Computed values

compound & symmetry & system & functional & remark & result & measured \\
\hline
monoclinic ordered BiSI$_{0.25}$Cl$_{0.75}$ & Pm, monoclinic & - & PBE+D3(BJ) & - & conduction-band effective mass 0.42 m_e & - \\
orthorhombic SrCuO$_2$(001) surface & - & 8.0 Å slab & optB86b-vdW & - & EA 3.61 eV & - \\
orthorhombic TiNbGe$_4$(010) surface & Amm2, orthorhombic & 7.4 Å slab & PBE & - & mean nearest-neighbour distance 2.600 angstrom; film thickness t from the outermost nuclear positions 6.218 angstrom; closest atom–atom distance 2.531 angstrom & - \\
orthorhombic Pb$_3$ZrTi$_2$O$_9$ & Pmm2, orthorhombic & neutral vacancy on the O sublattice (VO) (site 2 of 6), 30-atom cell, chemical potentials of the pure elements & MACE-MPA-0+D3(BJ) (machine-learned potential) & - & defect formation enthalpy ΔH$_f$ 4.94 eV & - \\
Nb₄WCN₄ & P3m1 & P_N center (site 2 of 4), 1 out of 16 & PBE & doubtful: it includes the strain energy of another functional's geometry & energy of substitution 2.54 eV & - \\
LaYScTl9 & P3m1 & - & MACE-MPA-0 (machine-learned potential) & - & shear modulus (VRH average) 18.17 GPa; Young's modulus E in the Hill approximation 48.00 GPa; maximum phonon frequency at Γ (simulation cell) 117.4 1/cm; formation energy referenced to the P-3m1 phases of La$_2$ScTl$_9$ and Y$_2$ScTl$_9$ -0.004 meV atom⁻¹ & - \\
SiGe & Pmma & Ta substituting for Si, 1 in 16 & PBE0 & doubtful: the moment doesn't fit the electron count, so bands are partly filled on this k-mesh & theoretical largest gap near E$_F$ 0.224 eV; theoretical HOMO-LUMO gap 0.000 eV; total spin magnetic moment of the cell 0.750 μ_B; largest local spin magnetic moment μ$_{spin}$ 0.459 μ_B & Si0.5Ge0.5 (alloy, amorphous): optical gap = 1.43 eV (film, hydrogenated a-Si,Ge:H, about 50 at.% Ge, magnetron sputtered, Tauc plot) \\
Na2CdPb & F-43m & (110) surface, 8.0 Å film & PBEsol & - & workfunction 3.07 eV & - \\